DFT results

When an N atom (bonded to 3 H, and to Ga of the surface; donating an H bond to N) of intact adsorbed NH3 on clean (10-10)-oriented GaN surface (adsorbed at an areal density of 1.01/nm²) is calculated with r2SCAN+rVV10, the min. N-H bond distance is 1.01 Å, the longest N–H bond length is 1.05 Å, the bond length between adsorbate N and surface Ga is 2.05 Å, the H···N distance of the donated hydrogen bond is 1.88 Å and the vertical position with respect to the top non-H surface atom prior to adsorption is 1.7 Å.